Simulation summary

According to r²SCAN ΔSCF on r²SCAN+rVV10 geometries, an N atom (in a molecule with no bond to the surface; bonded to 2 C and Ta; N-C 1.45 Å, N-Ta 1.98 Å) of intact adsorbed Ta(NMe2)5 on hydroxylated α-Al2O3(0001), with 15.3 bridging OH per nm² (coverage 0.73 per nm²) (remark: its lab check passed, but had no case like this) has a core-level N 1s binding energy (from the vacuum level of the adsorbate-free surface, calibrated to one measured line) of 402.74 eV.

According to PBEsol ΔSCF on r²SCAN+rVV10 geometries, an N atom (bonded to O and Co, and to 2 Cu of the surface) of intact adsorbed Co(CO)3(NO) on pristine Cu(111) (adsorbed at a surface density of 1.14 × 10¹⁴ per cm²) (remark: its lab check passed, but had no case like this) has a core-level N 1s binding energy (from the Fermi level, calibrated to one measured line) of 398.74 eV.

According to PBEsol ΔSCF on r²SCAN+rVV10 geometries, a surface N atom (bonded to 3 H and Ga; donating 2 H bonds to N, donating an H bond to O; 0.1 Å below the adsorbate-free surface's top heavy atom) beside reacted HCOOH (split into CHO2 (with no bond to the surface) and H (on N)) on GaN(0001) slab with a mixed top termination of 75% Ga–NH2 and 25% Ga–NH3 (adsorbed at a surface density of 0.95 × 10¹⁴ per cm²) (remark: its lab check passed, but had no case like this; the slab has an unscreened polarization field; the slab's own field lowers the top's lines by roughly 0.2 eV against the substrate's; other products may be lower) has a core-level N 1s binding energy (from the vacuum level of the adsorbate-free surface, calibrated to one measured line) of 403.12 eV and a core-level N 1s binding-energy shift (relative to the substrate's own line) of 1.97 eV.

According to r²SCAN ΔSCF on r²SCAN+rVV10 geometries, an N atom (bonded to 2 C and Ta) of intact adsorbed Ta(NtBu)(NEt2)3 on clean C54-TiSi2(001) (adsorbed at a surface density of 0.64 × 10¹⁴ per cm²) (remark: its lab check passed, but had no case like this; the thin slab distorts; the surface is metastable, as it has a lower form; partly dissociated, with a bond stretched by over 18%; at best metastable, as a reacted form is lower; a bond of the surface opens; a charge-transfer final state, so the main line may lie higher) has a core-level N 1s binding energy (from the Fermi level, calibrated to one measured line) of 397.97 eV.